DFT results

the TaN/o-Hf0.5Zr0.5O2/TaN stack in short circuit ((001)-oriented Pca2_1 film, Ta-terminated (111) electrodes) (8 cation planes thick, ordered alloy, rock-salt TaN strained to fit the film, abrupt single-domain model, polarization counted from cubic fluorite, with 1/2 O removed and 1/2 N added for each outermost cation at its top interface, polarized toward the top interface) was studied in r2SCAN+rVV10 (remark: not checked against measurements; an electrode reconstructed; a band edge is near the Fermi level in r2SCAN+rVV10, so carriers may spill into the film), where its Pz(film center)/Pz(bulk) equals 84 %.

a shorted capacitor of wurtzite Al0.67Sc0.33N (0001) between Ti-ended TiN(111) electrodes (8 cation planes thick, ordered alloy with zigzag chains of the rarer cation, rock-salt TiN strained to fit the film, single domain, with Si in place of all the outermost cations at its top interface, polarized toward the top interface) was studied in r2SCAN+rVV10 (remark: not checked against measurements; the electrode is strained by up to 5.6%), where its Pz(film center)/Pz(bulk) equals 107 %.